Computed values

Crystal, Case, Theory, Remark, Shortest Hf-O bond distance [Å], Hf-O bond length (max) [Å]
"hydroxylated monoclinic HfO2(-111), with 2.3 terminal OH, 2.3 bridging OH and 2.3 H2O per nm²", "surface Hf atom (bonded to 7 O; 2.0 Å below the adsorbate-free surface's top heavy atom) beside intact adsorbed Hf(NMe2)4, coverage 0.76 per nm²", r2SCAN+rVV10, "at best metastable, as a reacted form is lower; a bond of the surface opens", 2.04, 2.31